DFT results

compound & symmetry & system & method & M_tot(with vacancy) − M_tot(pristine) [μ_B] \\
\hline
chalcopyrite AgAlTe2 & - & V_Ag^{0} center & DFT (r2SCAN) & 0.00 \\
Co6C13O12S2 & Cc & V_O^{0} center & r²SCAN+rVV10 & 0.00 \\
Ca5Ge3O11 & P-1 & neutral O vacancy & DFT (r2SCAN) & 0.00 \\
Au2Ga2Sb & P6_3/mmc & V_Ga^{0} center & DFT (r2SCAN) & 0.00 \\
CuHg2GaS4 & I-4 & V_S^{0} center & DFT (r2SCAN) & 0.00 \\
Ca2PtIrO6 & C2/m & V_O^{0} center & DFT (r2SCAN) & 0.00 \\
Ta5NbC6 & C2/m & V_C^{0} center & DFT (r2SCAN) & 0.00 \\
MnFeGa & Pnma & neutral Mn vacancy & DFT (r2SCAN) & -3.51 \\
AlTi2O5 & Cmcm & neutral O vacancy & DFT (r2SCAN) & 0.00 \\
defect chalcopyrite MnGa2S4 & - & V_Ga^{0} center & DFT (r2SCAN) & 1 \\
La2HgO4 & C2/m & neutral O vacancy & DFT (r2SCAN) & 0.00 \\
Mg2Ag5Al & P4/mmm & neutral Mg vacancy & DFT (r2SCAN) & 0.00 \\